With PBEsol+D3(BJ), we obtain for the (110) surface of rock-salt MgS (Fm-3m) (9.2 Å film) an IP of 4.69 eV.
Calculations on the point defect Se_{Br} in rubidium bromide (RbBr) (P4/mmm, tetragonal) (under +1% of biaxial strain in the (001) plane, 6.25% Se) with PBE0@PBE yield a calculated widest DOS gap near the Fermi level E_F of 3.115 eV, a calculated ε(lowest unoccupied) − ε(highest occupied) of 2.325 eV, a net magnetic moment of the simulation cell (spin only) of 1 Bohr magnetons and a largest atomic spin magnetic moment of 0.332 Bohr magnetons. In the lab, undoped RbBr (rocksalt, Fm-3m) shows a band gap of 7.4 eV.
With DFT (PBE), we obtain for tantalum niobium carbide (Ta2NbC3) (I4/mmm, tetragonal) a density of states within about 0.4 eV of the Fermi energy of 0.312 states/eV per atom.
Calculations on B4 S7 Sr1 (Pmn2_1, orthorhombic) with PBEsol+D3(BJ) (remark: doubtful: it includes the strain energy of another functional's geometry) yield an E_form of -0.93 eV atom⁻¹.
Calculations on the (0001) surface of hcp Ag (P63/mmc) (11.8 Å film) with DFT (LDA) yield a density of states within about 0.2 eV of the Fermi energy of 0.293 states/eV per atom.
With DFT (PBE), we obtain for intermetallic W2Mo(10-10) (P-3m1, trigonal) (3.8 Å film) (remark: doubtful: it includes the strain energy of another functional's geometry) a surface energy σ of 3.50 J m-2.
Calculations on C1 Si2 Sn1 (I-42d, tetragonal) with DFT (PBE) (remark: doubtful: it includes the strain energy of another functional's geometry) yield an E_form of 0.34 eV atom⁻¹.
With DFT (LDA), we obtain for a (100)-oriented surface of titanium molybdenum nitride (TiMoN) (I-4m2, tetragonal) (6.4 Å film) a work function Φ of 4.20 eV.
With DFT (PBE), we obtain for a neutral O interstitial in CuGaW2O8 (P2) (24-atom cell) a maximum host-atom displacement of 0.693 Å.
Calculations on Al3 As2 P1(11-20) (P3m1, trigonal) (5.9 Å film) with vdW-DF-cx yield an electron affinity χ of 5.03 eV.
Calculations on As1 Ga1 In2 Sb2 (P3m1, trigonal) with DFT (PBEsol) (remark: doubtful) yield a c44 of 21.71 GPa, a polycrystalline Poisson's ratio ν (Hill average) of 0.316 and a H_V (empirical estimate) of 3.105 GPa.
Calculations on a neutral S vacancy (next to 3 Cd and 3 Pb) in Pb2CdS2Se (P3m1) (24-atom cell, from the pure elements) with DFT (r2SCAN) (remark: doubtful: it includes the strain energy of another functional's geometry) yield an E_f of 2.77 eV.
Calculations on scandium cadmium gallium carbide (ScCdGaC2) (P-4m2, tetragonal) with DFT (PBE) yield a length of lattice vector a of 3.763 Å, a unit-cell edge length c of 5.606 Å, a ρ of 5.252 g/cm3, a mean nearest-neighbour distance of 2.346 Å and an average nearest-neighbor distance around Ga (CN = 8) of 2.505 Å.
With DFT (PBE), we obtain for Ge1 Si1 W1(100) (I4mm, tetragonal) (8.1 Å film) a density of states within about 0.2 eV of the Fermi energy of 0.544 states/eV per atom.
With DFT (PBE), we obtain for the neutral point defect B_{Ni} in B1 La1 N1 Ni1 (P4/nmm, tetragonal) (32-atom cell) an average nearest-neighbor outward relaxation at the defect site of -0.169 Å and a maximum host-atom displacement of 0.172 Å.
Calculations on Br2 Cd1 Cl4 Cs2 Pb1 (P4/mmm, tetragonal) with PET-OMat-S (machine-learned potential) yield a c44 of 5.73 GPa and a highest phonon frequency at q = 0 for the cell used in the calculation of 249.4 cm⁻¹.